First-principles data

- SnTe₃ in P4/mmm, Bi at the Sn position, substitution level 1/8: r²SCAN (remark: doubtful) substitution energy 0.25 eV
- B₂Mn in P6/mmm, Si at the Mn position, substitution level 1/8: r²SCAN (remark: not the ground state) density of states within about 0.4 eV of the Fermi level 0.351 states/eV per atom, spin polarisation near the Fermi level 51.58 %, net spin moment of the cell 21.73 μB, largest spin moment on one atom 3.165 μB
- Sc5AsSe4 in Immm: PET-OMAD-S (machine-learned potential) bulk modulus 91 GPa
- Ni3AlAg2Cu9 in Cm: mBEEF (remark: doubtful: it includes the strain energy of another functional's geometry) formation energy 0.02 eV/atom
- MgNOSc in P4/mmm, neutral missing O atom, 32-atom supercell: r2SCANh calculated gap between filled and empty levels 0.939 eV
- La2PtSi2 in C2/m, (010) surface, 4.3 Å film: HSE03 work function 2.44 eV
- CdMg₂Se₄Zn in Cm: HISS electron effective mass 0.18 m_e
- BaNa₂Se₄Si in I4̄2m, (100) face, t_film = 3.7 Å: AM05 electron affinity 2.91 eV